{"compound": "InGaZnO4 in the amorphous state", "system": "O atom (bonded to 2 In and 1 Zn; 2.97 Å from the defect) at interstitial H (charge -1; as H on metal; nearest metals Zn at 1.6 Å, In at 1.9 Å, Zn at 2.6 Å, Ga at 3.0 Å and In at 3.3 Å)", "method": "HSE06 on r2SCAN geometries", "remark": "such values missed their lab check; a learned potential made the glass; usually not the lowest form at this charge", "electric quadrupole coupling constant C_Q of the O-17 nucleus [MHz]": 5.25}
{"compound": "SiO2 on Si0.75Ge0.25(001) coherently strained to Si", "system": "Si dangling bond (backed by two Si and one Ge, a model of the Pb1 centre) near the interface, 1.0 Å into the Si0.75Ge0.25 from interface 1, total charge 0, reaction: Si• + HF → Si-F + H", "method": "RPBE", "remark": "one path at one site in one model; an end point may not be fully relaxed; the path dips below its start; not checked against measurements", "energy difference between final and initial states, E_f − Ei [eV]": 0.68}